compound; symmetry; case; method; remark; result
F-terminated β-Ga2O3(010) (11.6 F/nm²); -; reaction Ga* + PMe3(g) → Ga(PMe3)* at a top Ga atom (originally bonded to 3 F and 2 O), 1.37 nm² cell; r²SCAN+rVV10; "not checked against measurements; the surface is metastable, as it has a lower form"; ΔE_uptake of the ligand -2.51 eV
Ta2N; P-31m, trigonal; vacancy-assisted Au migration, on Ta's site, paired with a vacancy of Ta; optB86b-vdW on r²SCAN geometries; the same calculation in r2SCAN missed its lab check; extrinsic diffusion activation energy (fixed vacancy concentration) 3.31 eV
amorphous SiO2 with 4.1 OH/nm²; -; "reaction O-H* + HfCp2Cl2 → O-Hf(C5H5)Cl2* + CpH (HfCp2Cl2 = dichlorobis(cyclopentadienyl)hafnium) at a full inhibitor layer of acetic acid (bound by AcOH + OH* → C2H3O2* + H2O; 3.4 per nm²), 1.45 nm² cell"; HSE06-D3(BJ)//r²SCAN+rVV10; "not checked against measurements; one patch of a glass that a learned potential made; the slab has a lower form"; overall energy change of reaction from isolated reactants to isolated products -0.21 eV
a-In–Ga–Zn–O with cation ratio In:Ga:Zn = 1:4:1; -; "Ga atom (neighbours O at 1.86, 1.95, 2.00, 2.05, 2.08 and 2.10 Å; nearest metal Zn at 2.82 Å; 4.76 Å from the defect) at an O vacancy (charge +1; the missing O was bonded to 1 In and 2 Ga; nearest metals Ga at 1.8 Å, Ga at 2.0 Å, In at 3.1 Å, Ga at 3.2 Å and Zn at 3.3 Å)"; HSE06 on r²SCAN geometries; "a learned potential made the glass; this form is never the stable one in HSE06"; "atomic s spin population ρs in the PAW sphere 0.004 electrons; l = 1 projected spin population in the atom's PAW augmentation sphere 0.003 electrons; d-orbital spin population in the atom's PAW sphere 0.001 electrons"
reaction Al(CH3O)* → Al* + CH3O* on Al-terminated Al3Ta(110); -; -; harmonic transition-state theory on RPBE//rev-vdW-DF2; no saddle, as the path falls straight to the products; "log10 k_fwd (s⁻¹) at 200 °C 9.8; log10 k_fwd (s⁻¹) at 300 °C 10.4; log10 k_fwd (s⁻¹) at 400 °C 10.8; log10 of the reverse rate constant in s⁻¹ at 300 °C, per site at unit coverages 6.8"
amorphous In-Zn-O with In:Zn = 5:1; -; "O atom (bonded to 3 In; 3.70 Å from the defect) at an O vacancy (charge 0; the missing O was bonded to 3 In and 1 Zn; nearest metals In at 1.8 Å, Zn at 2.4 Å, In at 2.6 Å, In at 2.7 Å and In at 3.0 Å)"; r2SCAN; "not checked against measurements; a learned potential made the glass; it may ionize in a larger cell; with the core hole its sign may differ"; "initial-state O 1s core-level shift (CLS) from the mean O binding energy in the defect-free film -0.01 eV; initial-state O 1s core-level shift (CLS) from the same atom's binding energy in the pristine structure -0.17 eV"
polar o-phase (Pca21) ZrO2 (111) film with 5 layers of metal ions and vacuum on both sides; -; polar axis c, with 4 H2O taken up on each face per 46 Å² cell; one-shot HSE06 on r²SCAN+rVV10 orbitals and geometries; "not checked against measurements; includes the effect of the field from its faces' net charge"; "surface excess energy per unit area relative to the parent crystal and gaseous H2O at 0 K, averaged over both sides -0.106 J m⁻²; energy with respect to the bulk monoclinic (P21/c) phase and isolated H2O at 0 K 32.2 meV per cation"
free film of rock salt (Fm-3m) AlN; -; bare, from bulk and surface energies alone; r²SCAN+rVV10; "this method missed its lab check; rough under about 2 nm"; thickness below which it is more stable than the wurtzite (P63mc) phase (at that phase's density) 0.74 nm